First-principles data

Q: What does LDA give for cubic Al4Sb3P (space group P-43m) (remark: doubtful: it includes the strain energy of another functional's geometry)?
A: The ΔE_mix vs. F-43m AlP and F-43m AlSb is 47.26 meV/atom.

Q: What does MACE-MPA-0+D3(BJ) (machine-learned potential) give for monoclinic Al2SbP (space group Cm)?
A: The ΔE_mix vs. F-43m AlP and F-43m AlSb is 41.71 meV/atom.